Simulation summary

TASK predicts that Te_In in wolframite indium niobate (1 in 4) has a M_tot per cell of 1 Bohr magnetons and a largest on-site spin moment of 0.311 Bohr magnetons.

PET-OMAD-S (machine-learned potential) predicts that TaNb2Ge2 in No. 127 has an E_f of -0.48 eV atom⁻¹.

DFT (r2SCAN) gives ScHfZr6 in No. 38 an E_f of -0.01 eV atom⁻¹.

DFT (r2SCAN) gives Ca_Pt (q = 0) (13-fold site) in Ba2CaPt7B2 in No. 12 (36-atom cell) a density of states within about 0.4 eV of the Fermi energy of 0.281 states/eV per atom.